Q: What does a dielectric-dependent hybrid+SOC give for the β-In₀.₂₅Al₀.₇₅GaO₃/β-Al₁.₂₅In₀.₂₅Ga₀.₅O₃ heterojunction, strained to β-Ga₂O₃ (001)?
A: The conduction band offset ΔEc (positive if lower in β-In0.25Al0.75GaO3) is 0.202 eV, the theoretical Eg(β-In0.25Al0.75GaO3) is 5.496 eV and the theoretical Eg(β-Al₁.₂₅In₀.₂₅Ga₀.₅O₃) is 5.923 eV.

Q: What does a dielectric-dependent hybrid+SOC give for La0.5Y0.5Sc0.75In0.25O3/CaSnO3 on SrTiO3(001) (remark: this method failed a lab check: barrier for electrons)?
A: The conduction band offset ΔEc (positive if lower in La₀.₅Y₀.₅Sc₀.₇₅In₀.₂₅O₃) is -2.332 eV.

Task: estimate the a dielectric-dependent hybrid+SOC result for BiScO3/LaSc0.5In0.5O3 on KNbO3(001) (remark: this method failed a lab check: barrier for electrons).
Answer: conduction band offset ΔEc (positive if lower in BiScO₃) 2.219 eV

Task: estimate the HSE06+SOC result for the Ge/Ge₀.₈₁₂₅Si₀.₁₈₇₅ heterojunction, strained to Si (001).
Answer: conduction band offset ΔEc (positive if lower in Ge) -0.094 eV, valence band offset ΔEv (positive if lower in Ge0.8125Si0.1875) 0.209 eV, theoretical Eg(Ge) 0.455 eV and theoretical Eg(Si₀.₁₈₇₅Ge₀.₈₁₂₅) 0.571 eV

Task: estimate the a dielectric-dependent hybrid+SOC result for PbHf0.75Ge0.25O3/PbHfO3 on PbHfO3(001) (remark: this method failed a lab check: barrier for electrons).
Answer: conduction band offset ΔEc (positive if lower in PbHf₀.₇₅Ge₀.₂₅O₃) 0.222 eV

Task: estimate the HSE06+SOC result for the Al₀.₁₂₅In₀.₈₇₅As/Ga₀.₉₃₇₅Al₀.₀₆₂₅Sb heterojunction, strained to In₀.₁₂₅Ga₀.₈₇₅Sb (001).
Answer: conduction band offset ΔEc (positive if lower in Al0.125In0.875As) 0.712 eV, valence band offset ΔEv (positive if lower in Ga0.9375Al0.0625Sb) -0.533 eV, theoretical Eg(In₀.₈₇₅Al₀.₁₂₅As) 0.356 eV and theoretical Eg(Al₀.₀₆₂₅Ga₀.₉₃₇₅Sb) 0.535 eV

Q: What does HSE06+SOC give for the Ga₀.₄₃₇₅Al₀.₅₆₂₅Sb/AlSb₀.₈₁₂₅As₀.₁₈₇₅ heterojunction, strained to GaSb (001)?
A: The conduction band offset ΔEc (positive if lower in Ga0.4375Al0.5625Sb) is -0.087 eV, the valence band offset ΔEv (positive if lower in AlSb0.8125As0.1875) is 0.295 eV, the theoretical Eg(Al₀.₅₆₂₅Ga₀.₄₃₇₅Sb) is 1.232 eV and the theoretical Eg(AlAs₀.₁₈₇₅Sb₀.₈₁₂₅) is 1.441 eV.

Q: What does HSE06+SOC give for the Al₀.₆₂₅In₀.₃₇₅N/Al₀.₇₅In₀.₂₅N heterojunction, strained to ZnO (0001)?
A: The conduction band offset ΔEc (positive if lower in Al0.625In0.375N) is 0.481 eV, the theoretical Eg(In₀.₃₇₅Al₀.₆₂₅N) is 2.837 eV and the theoretical Eg(In₀.₂₅Al₀.₇₅N) is 3.556 eV.

Q: What does a dielectric-dependent hybrid+SOC give for the YIn₀.₇₅Sc₀.₂₅O₃/LaSc₀.₇₅Al₀.₂₅O₃ heterojunction, strained to SrTiO₃ (001) (remark: this method failed a lab check: barrier for electrons)?
A: The conduction band offset ΔEc (positive if lower in YIn0.75Sc0.25O3) is 0.696 eV.

Q: What does HSE06+SOC give for the Ga₀.₃₁₂₅Al₀.₆₈₇₅Sb/In₀.₅Ga₀.₅As₀.₂₅P₀.₃₁₂₅Sb₀.₄₃₇₅ heterojunction, strained to InAs (001)?
A: The conduction band offset ΔEc (positive if lower in Ga0.3125Al0.6875Sb) is -0.895 eV, the valence band offset ΔEv (positive if lower in In₀.₅Ga₀.₅As₀.₂₅P₀.₃₁₂₅Sb₀.₄₃₇₅) is 0.052 eV, the theoretical Eg(Al₀.₆₈₇₅Ga₀.₃₁₂₅Sb) is 1.298 eV and the theoretical Eg(In₀.₅Ga₀.₅As₀.₂₅P₀.₃₁₂₅Sb₀.₄₃₇₅) is 0.456 eV.

Q: What does HSE06+SOC give for In0.1875Al0.8125As/InP on InP(001)?
A: The conduction band offset ΔEc (positive if lower in In₀.₁₈₇₅Al₀.₈₁₂₅As) is -0.479 eV, the valence band offset ΔEv (positive if lower in InP) is 0.110 eV, the theoretical Eg(In₀.₁₈₇₅Al₀.₈₁₂₅As) is 1.753 eV and the theoretical Eg(InP) is 1.384 eV.

Task: estimate the a dielectric-dependent hybrid+SOC result for the BaSnO₃/SrHfO₃ heterojunction, strained to SrZr₀.₇₅Ge₀.₂₅O₃ (001) (remark: this method failed a lab check: barrier for electrons).
Answer: conduction band offset ΔEc (positive if lower in BaSnO₃) 2.949 eV